Calculated properties

1. anatase TiO<sub>2</sub> (I41/amd) containing 9.1×10²⁰ cm⁻³ substitutional Si on Ti sites (3.12% site fraction), periodically repeated neutral dopants, lattice constants fixed at the undoped r2SCAN values, no SOC: DFT-r2SCAN (remark: not checked against measurements) dopant-induced VB edge shift (host-core reference) 0.024 eV, fraction of spectral weight preserved at the valence band edge 98 %, fraction of the valence band edge state on silicon 0.0 %, doping-induced conduction band edge shift (aligned at the host cores) 0.041 eV, retained spectral weight at the conduction band minimum (CBM) 95 %, Si contribution to the conduction band minimum 0.0 %
2. amorphous ternary oxide containing indium and gallium in a mole ratio of 1 to 2, Ga atom (bonded to 5 O; 3.76 Å from the defect) at an O vacancy (charge +2; the missing O was bonded to 3 Ga; nearest metals Ga at 1.9 Å, Ga at 2.2 Å, Ga at 2.6 Å, In at 2.8 Å and Ga at 3.1 Å): HSE06 on r2SCAN geometries (remark: such values missed their lab check; a learned potential made the glass; includes a lasting rearrangement of the glass) C_Q(⁷¹Ga) -16.9 MHz
3. AlGa<sub>3</sub>P<sub>4</sub> [P-43m], carbon interstitial defect, ordered phase of the alloy: r2SCAN with HSE06 band edges (remark: a lower state may be missing) (0/+) donor level above the valence band 0.68 eV, (0/+) donor level below the conduction band 1.61 eV, (-/0) acceptor level above the valence band 1.45 eV, (-/0) acceptor level below the conduction band 0.84 eV
4. the reaction MoH2Cp2* → MoH2(cyclo[CCHCHCHCH])(Cp)* + H* on Mo(321) precovered with 6.6 CO per nm², 1.67 nm² cell: harmonic transition-state theory on optB88-vdW//rev-vdW-DF2 (remark: the same calculation in rev-vdW-DF2 missed its lab check on clean surfaces' barriers; the barrier may be too low, as DFT didn't follow the whole path; DFT didn't follow the whole path; may be too fast, as any rise to the separated fragments isn't counted) log10 of the reactive sticking probability at 300 °C, assuming no blocking by the layer 0.0
5. hydroxylated monoclinic HfO2(-111), with 2.3 terminal OH and 2.3 bridging OH per nm², surface O atom (bonded to H and Hf, and to Hf of the adsorbate; 0.2 Å above the adsorbate-free surface's top heavy atom) beside intact adsorbed Hf(OtBu)4, coverage 0.57 per nm²: r2SCAN+rVV10 O–H bond length 0.96 Å, O–Hf bond length 2.10 Å, substrate–adsorbate bond distance d(O–Hf) 2.30 Å
6. substitutionally Ti-doped Zn<sub>2</sub>SnO<sub>4</sub> (P<sub>4122</sub>) (6.25% of Zn sites, 1.5×10²¹ cm⁻³), periodically repeated neutral dopants, site with 6 O neighbors and point symmetry 2, r2SCAN lattice constants of the pristine host, no SOC: LAK on r2SCAN geometries (remark: not checked against measurements) Ti contribution to the conduction band minimum 1.3 %, minority-spin CBM minus majority-spin CBM 0.016 eV
7. amorphous ternary oxide containing indium and zinc in a mole ratio of 1 to 5, Zn atom (bonded to 4 O; 3.99 Å from the defect) at interstitial H (charge -1; as H on metal; nearest metals Zn at 1.6 Å, In at 1.9 Å, Zn at 2.2 Å, Zn at 3.1 Å and In at 3.2 Å): DFT-r2SCAN (remark: not checked against measurements; a learned potential made the glass; usually not the lowest form at this charge; includes a lasting rearrangement of the glass; without the cell's charged background, about 0.2 eV higher per unit of positive charge; with the core hole its sign may differ) initial-state Zn 1s core-level binding energy shift relative to the Zn average in the defect-free film 0.22 eV, Zn 1s binding energy shift in the initial-state approximation, relative to the same atom without the defect 0.12 eV
8. amorphous In-Zn oxide (In:Zn = 2:1), O atom (bonded to 3 In; 2.67 Å from the defect) at interstitial H (charge -1; as H on metal; nearest metals Zn at 1.7 Å, In at 2.1 Å, In at 2.2 Å, In at 3.0 Å and In at 3.0 Å): DFT-r2SCAN (remark: such values missed their lab check; a learned potential made the glass; usually not the lowest form at this charge) nuclear quadrupole coupling constant C_Q of ¹⁷O 4.16 MHz, electric field gradient asymmetry parameter 0.23
9. rutile TiO2 [P42/mnm], Ru on Ti's site, net spin 1 μB at charge -1 and 0 μB at charge -2: DD-r2SCAN (remark: depends on the cell's size; the host also self-traps holes; such values missed their lab check) PL band width W(0 K) for hole capture by the -2 state 0.44 eV
10. molybdenum monocarbide (MoC) [P-6m2], tin interstitial defect: optB86b-vdW on r2SCAN geometries (remark: not checked against measurements; it pushes an atom of C off its site) heat of solution of Sn from bulk tin 11.30 eV
11. α-Ga<sub>2</sub>O<sub>3</sub> (R-3c) doped with In on 1.56% of the Ga sites (6.5×10²⁰ cm⁻³), periodically repeated neutral dopants, lattice constants fixed at the undoped r2SCAN values, no SOC: TASK on r2SCAN geometries (remark: not checked against measurements) number of free carriers each dopant contributes to the host bands 0.00
12. Ni(CH<sub>2</sub>CHCH<sub>2</sub>)<sub>2</sub>* → Ni(CH<sub>2</sub>CHCH<sub>2</sub>)* + CH<sub>2</sub>CHCH<sub>2</sub>* on I-precovered (5.2 nm⁻²) Ni/Si-terminated NiSi(111), 1.16 nm² surface supercell: harmonic transition-state theory on rev-vdW-DF2 (remark: this method missed its lab check on clean surfaces' barriers; the layer rearranges into a higher form than its reference, and a lower one may exist; the saddle has no imaginary mode on a rigid slab; the surface itself rearranges; may be too fast, as any rise to the separated fragments isn't counted) log10 of the forward rate coefficient in s⁻¹ at 200 °C 10.0, log10 of the forward rate coefficient in s⁻¹ at 300 °C 10.5, log10 of the forward rate coefficient in s⁻¹ at 400 °C 10.9
13. reaction TiCpCl3* → TiCl3* + (Cp)* on Si-terminated C54-TiSi2(111) precovered with 3.3 (Cp) per nm², 1.82 nm² surface supercell: harmonic transition-state theory on optB88-vdW//rev-vdW-DF2 (remark: the same calculation in rev-vdW-DF2 missed its lab check on clean surfaces' barriers; only an estimate, as no saddle converged; may be too fast, as any rise to the separated fragments isn't counted) log10 of the forward rate coefficient in s⁻¹ at 200 °C -12.0, log10 of the forward rate coefficient in s⁻¹ at 300 °C -7.5, log10 of the forward rate coefficient in s⁻¹ at 400 °C -4.3, log10 of the reactive sticking probability at 300 °C, assuming no blocking by the layer -17.6
14. the reaction Ni(tmeda)Cl2* → Ni(tmeda)Cl* + Cl* on Al/Ni-terminated NiAl(110) precovered with 3.0 CH3CH(CH2)CH3 per nm², 1.64 nm² cell, tmeda: tetramethylethylenediamine: RPBE//rev-vdW-DF2 (remark: the barrier may be far too high, as the path may not begin at the reactant's lowest pose; may be bound too weakly, as this method favours another spin; the reactant is unbound in this method, so this means little) activation barrier relative to the adsorbed reactant 1.70 eV
15. bilayer CdI<sub>2</sub> stacked AbC AcB with one layer rotated in plane by 180°, stacking written from the bottom layer up, anion sites capitalized: optB86b-vdW (remark: not checked against measurements) electrostatic potential difference (vacuum above minus vacuum below) 7.2 mV, rigid-layer shear mode frequency 11.9 cm^-1, rigid-layer LBM frequency 22.5 cm^-1, ⟨φ⟩_top − ⟨φ⟩_bottom (layer averages of the electrostatic potential at the atoms) 8.4 mV
16. dimerized silicon (100)-(2×1) with one Si–H bond per dimer atom, reaction Si-H* + In(acac)3 → Si-In(acac)2* + Hacac (ligand exchange on a hydrogen-ended surface), 1.18 nm² surface cell: r2SCAN+rVV10 (remark: its k-points omit Γ, so the gap may be too wide) ε<sub>HOMO</sub> of the starting slab relative to the vacuum level -5.26 eV, energy of the slab's lowest unoccupied state relative to the vacuum level before reaction -3.56 eV, slab HOMO energy vs. vacuum after reaction (any gas-phase product removed) -4.58 eV, slab ε<sub>LUMO</sub> referenced to the vacuum level (after the step, any evolved gas removed) -2.88 eV